Task: estimate the r²SCAN result for interstitial O in a non-crystalline In-Ga-Zn mixed oxide (In:Ga:Zn = 5:1:3 by moles of metal) (at a site where it rests at charge 0 as a peroxide ion, with O bonded to Zn at 2.02 Å, Zn at 2.03 Å, In at 2.40 Å, and O bonded to In at 2.13 Å, In at 2.14 Å) (remark: a learned potential made the glass; not checked against measurements, and a related check on crystals missed; one site in one model; includes a lasting rearrangement of the glass).
Answer: (0/2−) defect level above the top of the valence band 0.42 eV

Q: What does HSE06 give for Cu2 Sc1 in I4/mmm (remark: not checked against measurements)?
A: The spin-summed Fermi surface area is 21.6 Å⁻², the average carrier speed at the Fermi level is 7.59 ×10⁵ m/s and the density of states at the Fermi level is 0.295 states/(eV atom).

Task: estimate the r²SCAN result for an O vacancy near the interface of a SiO₂ layer on top of Si₃N₄ (5.2 Å deep in the a-SiO₂ layer measured from interface 2, bonded to 2 Si) (remark: one site in one model; not converged with the cell's size; the same calculation in HSE06 missed its lab check).
Answer: U_eff (q = +1) -1.21 eV

Task: estimate the r²SCAN result for B on Ga's site next to a vacancy of N in wurtzite GaN in P63mc (in its lowest form at each charge) (remark: its two charges lie on unlike sites or axes; not checked against measurements).
Answer: (3+/1+) defect level above the top of the valence band 0.17 eV, pressure coefficient of the energy separation from the VBM up to the (+3/+1) level -40 meV/GPa and d[E_C − ε(+3/+1)]/dP 76 meV/GPa

Q: What does PBEsol give for P21/c ZrO₂ with 6.25% of the cations replaced by Y, charge-balanced by O vacancies at 1.56% site concentration (in-plane lattice fixed to the polar phase's (001) plane at -2% biaxial strain, most stable orientation of this phase, one Zr₃₀Y₂O₆₃ special quasirandom structure) (remark: not checked against measurements)?
A: The smallest pseudocubic lattice constant is 4.964 Å, the intermediate pseudocubic lattice parameter is 5.160 Å and the longest edge of the pseudocubic cell is 5.402 Å.

Task: estimate the PBEsol ΔSCF on r²SCAN+rVV10 geometries result for an O atom (bonded to H and C) of intact adsorbed HCOOH on bare α-Al2O3(0001) (coverage 0.73 per nm²) (remark: not checked against measurements; at best metastable, as a reacted form is lower; less sure, as electrons probably drifted into a level that the hole pulls down).
Answer: O 1s binding energy shift relative to O bonded to H and C in gas-phase HCOOH 0.46 eV

Task: estimate the r²SCAN+rVV10//rev-vdW-DF2 result for Al(CH3)3Cl adsorbed on W(110) (remark: the same calculation in rev-vdW-DF2 missed its lab check; a bond is so stretched that an adsorbate may be little more than its pieces; some starts fell apart, so it may be short-lived).
Answer: formation energy relative to Al(s), CH₄(g), HCl(g) and H₂(g) -2.28 eV

Q: What does HSE06 give for N1 Re3 in P6̄m2 (cell and coordinates from the r²SCAN meta-GGA)?
A: The average carrier speed at the Fermi level is 7.84 ×10⁵ m/s.

Task: estimate the transition-state theory on r²SCAN+rVV10 result for the etch step *PtCl2 + *Cl → PtCl3(g) (the Pt is an adatom, and takes Cl from the terrace) on Pt(111) with 5.6×10¹⁴ cm⁻² Cl adsorbed on the terrace (surface unit cell of 1.07 nm²) (remark: not checked against measurements; its electronic state is in doubt; the products lie above the transition state).
Answer: decimal logarithm of the rate constant for surmounting the barrier (s⁻¹) at T = 25 °C 4.1, decimal logarithm of the rate constant for surmounting the barrier (s⁻¹) at T = 250 °C 7.6 and decimal logarithm of the rate constant for surmounting the barrier (s⁻¹) at T = 600 °C 9.5

Task: estimate the PBEsol result for Mo on Ti's site in C54 TiSi2 in Fddd (remark: not checked against measurements).
Answer: P_min, lowest principal value of the elastic dipole tensor P_ij (P > 0 for expansion) -2.8 eV, intermediate principal elastic dipole component (sign convention: positive = expansive) -2.4 eV and P_1 (elastic dipole principal values ordered P_1 ≥ P_2 ≥ P_3, positive for dilatation of the crystal) -2.3 eV

Q: What does PBEsol give for the band of the twist of SiH2 bonded to Ge and Si (mixed with the rock of SiH3 bonded to Si; one mode per cell) at the reacting site after the step Si2H6(g) → Si2H5* + H* (at neighbouring atoms of two dimers in one row (bare Si and bare Ge)) on clean 2×1-reconstructed Si(001) surface (2.4 nm² supercell) (remark: the product may have lower forms)?
A: The ν̃_harm is 638 cm⁻¹.

Q: What does HSE06 ΔSCF on r²SCAN geometries give for an O atom (of a hydroxyl; neighbours Zn at 1.94 Å (which has 4 O), In at 2.23 Å (6 O), Ga at 2.33 Å (5 O); H at 0.980 Å; 0.98 Å from the defect) at interstitial H (charge -1; as a hydroxyl; nearest metals Zn at 2.5 Å, Ga at 2.9 Å, In at 2.9 Å, Ga at 2.9 Å and In at 3.0 Å) in amorphous phase of In-Ga-Zn-O with 3:1:2 cation stoichiometry (remark: a learned potential made the glass; it may ionize in a larger cell; metals trap two of the electrons, and in HSE06 such forms are almost never as stable as charge +1; without the cell's charged background, about 0.2 eV higher per unit of positive charge)?
A: The O 1s XPS binding energy shift vs. the mean over O atoms in the defect-free film is 1.60 eV.

Task: estimate the PBEsol on rescaled r²SCAN geometries result for a suspended (110)-oriented film, 0.72 nm in thickness, of Al3 Sc1 in Pm3̄m (5 atomic layers thick, Al-terminated top and bottom, top side covered with 4.2 ordered Cl adatoms per nm²) (remark: not checked against measurements).
Answer: energy of adsorption per chlorine atom from 1/2 Cl₂, negative when bound, neglecting zero-point vibrations -2.70 eV

Task: estimate the harmonic transition-state theory on rev-vdW-DF2 result for the reaction MoO2Cl2* → MoO2Cl* + Cl* on Mo(110) precovered with 6.2 O per nm² (1.12 nm² cell) (remark: this method missed its lab check on clean surfaces' barriers; the layer rearranges into a higher form than its reference, and a lower one may exist; no saddle, and the path may rise further; may be too fast, as any rise to the separated fragments isn't counted).
Answer: log10(reaction probability per collision from the gas) at 300 °C, site blocking by the layer ignored 0.0

Q: What does r²SCAN-D4//ωB97X-D3(BJ) give for loss of a neutral As atom on electron ionization of gaseous As(SiH₃) to leave SiH₃⁺ and 2 free electrons (remark: not checked against measurements)?
A: The thermochemical onset at 0 K is 10.78 eV.

Task: estimate the HSE06 on r²SCAN geometries result for an In atom (bonded to 6 O; to 5 O without the defect; 2.80 Å from the defect) at interstitial H (charge -1; as a hydroxyl; nearest metals Zn at 2.4 Å, Zn at 2.7 Å, In at 2.7 Å, In at 2.7 Å and In at 2.8 Å) in amorphous phase of In-Ga-Zn-O with 1:3:6 cation stoichiometry (remark: such values missed their lab check, which had only other elements; a learned potential made the glass; metals trap two of the electrons, and in HSE06 such forms are almost never as stable as charge +1; includes a lasting rearrangement of the glass).
Answer: ¹¹⁵In NQCC (C_Q) -161 MHz

Task: estimate the rev-vdW-DF2 result for BH₂OC(CH₃)(CHC(CH₃)(O))* on Cu(111).
Answer: shortest B–Cu bond length between adsorbate and surface 2.20 Å, shortest H–Cu bond length between adsorbate and surface 1.81 Å, shortest O–Cu bond length between adsorbate and surface 2.03 Å, max. B-H bond length (adsorbate) 1.26 Å, B–O bond length in the adsorbate 1.45 Å and max. O-C bond length (adsorbate) 1.33 Å

Task: estimate the HSE06 result for an N atom (bonded to 1 H at 1.03 Å, 2 Si at 1.90 to 1.91 Å and 1 Ga at 2.11 Å; 4.0 Å from the defect's centre; 1.4 Å into the amorphous Si3N4 from the interface at the Ga face (0001) of GaN) at a Ga dangling bond (backed by three N) (charge +1; 1.1 Å into the GaN from the interface at the Ga face (0001) of GaN) in a stack of Si₃N₄/GaN (polar faces) (remark: one small model of the interface).
Answer: q_N (IAO, ground state) -0.85 e

Q: What does optB88-vdW//r²SCAN+rVV10 give for the reaction [C4H9S]* + HfCp2Me2 → Me* + [C4H9S]Hf(C5H5)2Me (HfCp2Me2 = bis(cyclopentadienyl)dimethylhafnium) at a full inhibitor layer of butanethiol (bound by BuSH + OH* → C4H9S* + H2O; 3.3 per nm²), less one molecule per cell, on amorphous HfO₂ film surface with an areal OH density of 6.7/nm² (1.19 nm² surface unit cell) (remark: not checked against measurements; one patch of a glass that a learned potential made)?
A: The reaction energy from the separated reactants to the adsorbed products is 0.14 eV and the ΔE_r for non-interacting reactants going to non-interacting products is 1.54 eV.

Task: estimate the r²SCAN result for an O atom (bonded to 2 In, 1 Ga and 1 Zn; 2.85 Å from the defect) at an O vacancy holding two H (charge 0; as two H on metals; the missing O was bonded to 2 In and 1 Zn; nearest metals In at 2.0 Å, In at 2.4 Å, Zn at 3.2 Å, Ga at 3.3 Å and Ga at 3.6 Å) in a-InGaZnO₄ (remark: not checked against measurements; a learned potential made the glass; with the core hole its sign may differ).
Answer: O 1s BE shift (initial state only) vs. mean O BE of the defect-free film -0.04 eV and defect-induced initial-state shift in the O 1s binding energy of the same atom 0.03 eV

Q: What does r²SCAN give for a H–H defect pair (Hᵢ–Hᵢ) in α-quartz SiO₂ in P3₂21 (most stable geometry for each charge state) (remark: not checked against measurements)?
A: The lowest eigenvalue of the elastic dipole tensor in charge state 0 (positive for lattice expansion) is 1.8 eV, the middle principal value of the elastic dipole tensor P_ij at q = 0 (positive = expands the crystal) is 4.3 eV and the maximum eigenvalue of the elastic dipole tensor P_ij for q = 0 (positive = expansive) is 5.1 eV.

Q: What does harmonic transition-state theory on optB88-vdW//rev-vdW-DF2 give for the dissociation of SiH₃OC(CH₃)(CHC(CH₃)(O))* into SiH₂OC(CH₃)(CHC(CH₃)(O))* and H* on Si-terminated IrSi(011) (lattice parameters b < a < c) (remark: the same calculation in rev-vdW-DF2 missed its lab check on barriers; a lower, chelated state may have been missed; the saddle has no imaginary mode on a rigid slab; it probably has a faster way to split; the saddle is mainly another motion than the bond's breaking)?
A: The lg(k_fwd/s⁻¹) at 200 °C is 12.0, the lg(k_fwd/s⁻¹) at 300 °C is 12.1 and the lg(k_fwd/s⁻¹) at 400 °C is 12.1.

Q: What does PBEsol give for rock salt GaN with Zn on 4.17% of the cation sites and Ti on 4.17% of the cation sites (stress-free, one quasi-random Ga44Zn2Ti2N48 cell) (remark: the same calculation in r2SCAN+rVV10 missed its lab check)?
A: The energy relative to the wurtzite phase is 783.4 meV per formula unit.

Task: estimate the ωB97X-D3(BJ) result for the product complex of the gas-phase reaction MoO2Br2 + Si(NH2)3 → MoO2Br + SiBr(NH2)3 (doublet; second reactant: a molecular model of a K centre, which is a threefold Si with an unpaired electron; surface modeled: silicon nitride).
Answer: r(Mo–Br) of the scissile bond 5.18 Å, Mo-Br MBO (bond broken on reaction) 0.00, d(Si–Br) for the bond formed by the reaction 2.21 Å and Mayer bond order of the new Si–Br bond made by the reaction 1.17

Q: What does optB88-vdW//rev-vdW-DF2 give for the decomposition of N₂H₄* to NH₂NH* + H* over Ru(0001) in the presence of coadsorbed cyclopentadienyl (Cp) at 1.9 nm⁻² (1.59 nm² surface supercell) (remark: the same calculation in rev-vdW-DF2 missed its lab check on clean surfaces' barriers; the clean surface's cell may differ in width)?
A: The change in transition-state energy from the clean surface, with both energies relative to the gas is 0.39 eV.

Q: What does r²SCAN give for an excess Al atom in borophosphosilicate glass with B/Si = 3/14 and P/Si = 2/14 (charge +2 e, most stable site in each amorphous cell, cell-averaged) (remark: this method missed its lab check; the glass is a bond-switching model; an electronic state is unsure; charge or spin leaves the guest in some cells)?
A: The distance from Al to its nearest neighbor is 1.69 Å.

Task: estimate the ωB97M-V/SMD//B3LYP-D4 result for the aqueous Si(NH₂)₃-OSiH₃ + HF + H₃O⁺ reaction (Si–O cleavage, silicon oxynitride cluster model) (with 3 extra water molecules treated explicitly, 1 mol L⁻¹ preassembled etchant, via an associative pathway) (remark: this method missed its lab check).
Answer: relative Gibbs energy of intermediate 4 (adduct, 25 °C, separated reactants taken as zero) -86.4 kJ/mol, relative Gibbs energy of TS5 (H transfer, 25 °C, separated reactants = 0) -75.5 kJ/mol, relative Gibbs energy of intermediate 5 (adduct, 25 °C, separated reactants = 0) -77.1 kJ/mol, Gibbs energy of the sixth activated complex (Si-O cleavage) minus the summed Gibbs energies of the isolated reactants at 25 °C -74.2 kJ/mol and Gibbs free energy change from the separated reactants to the product complex at 25 °C -153.7 kJ/mol

Task: estimate the r²SCAN result for an O atom (bonded to 4 In; 3.36 Å from the defect) at an O vacancy holding one H (charge +1; as H on metal; the missing O was bonded to 3 In and 1 Ga; nearest metals In at 2.2 Å, In at 2.2 Å, In at 2.3 Å, Ga at 2.4 Å and In at 3.1 Å) in amorphous phase of In-Ga-Zn-O with 4:1:1 cation stoichiometry (remark: not checked against measurements; a learned potential made the glass; without the cell's charged background, about 0.2 eV higher per unit of positive charge; with the core hole its sign may differ).
Answer: O 1s BE shift (initial state only) vs. mean O BE of the defect-free film -0.19 eV and defect-induced initial-state shift in the O 1s binding energy of the same atom 0.07 eV

Q: What does PBE0-D3(BJ)//ωB97X-D3(BJ) give for gaseous ZnPh (name: phenylzinc) (remark: not checked against measurements)?
A: The vertical IE is 7.23 eV, the adiabatic ionisation potential (AIP) is 7.10 eV, the EA_v is 0.95 eV, the adiabatic EA is 1.09 eV and the first VDE of the corresponding monoanion is 1.23 eV.

Q: What does rev-vdW-DF2 give for CHC on the (111) surface of iridium precovered with 3.9 iodine atoms per nm² (1.03 nm² surface supercell)?
A: The shortest C–Ir bond length between adsorbate and surface is 1.90 Å, the C-C bond length of the adsorbed species is 1.37 Å and the C–H bond length in the adsorbate is 1.09 Å.

Q: What does ωB97M-V/SMD//B3LYP-D4 give for the aqueous cleavage of the Sn-O bond of Sn(OH)3-OSn(OH)3 (a cluster model of SnO2) by OH⁻ (6 further explicit waters, etchant at 1 mol/L, hydrolysis) (remark: this method missed its lab check; rough, as its top isn't a saddle; the metal has fewer neighbors than in many solids, so may react far more easily than its film; the metal may hold too few waters; ωB97M-V's barriers on metals are below measured ones; forms with a further bridge, which can be much lower, were left out)?
A: The gas-phase electronic contribution to the activation free energy at 25 °C is 71.1 kJ/mol, the implicit solvation contribution to the free energy barrier at 25 °C is -22.4 kJ/mol, the zero-point component ΔE_ZPE of the Gibbs activation energy at 25 °C is -6.9 kJ/mol, the thermal enthalpy contribution to the Gibbs free energy of activation at 25 °C is 3.1 kJ/mol and the entropic contribution (−TΔS‡) to the Gibbs free energy of activation at 25 °C is -8.1 kJ/mol.

Q: What does transition-state theory with Eckart tunneling on PBE0-D3(BJ)//ωB97X-D3(BJ) give for the homogeneous gas reaction OsO₄ + NH₃ → OsO₂(NH₂O)(OH) (addition route) (remark: not checked against measurements; may be far slower at low pressure)?
A: The log10 of the high-pressure-limit rate constant (cm³ molecule⁻¹ s⁻¹) at 100 °C is -33.6, the log10 of the high-pressure-limit rate constant (cm³ molecule⁻¹ s⁻¹) at 200 °C is -29.2, the log10 of the high-pressure-limit rate constant (cm³ molecule⁻¹ s⁻¹) at 300 °C is -26.3 and the log10 of the high-pressure-limit rate constant (cm³ molecule⁻¹ s⁻¹) at 400 °C is -24.2.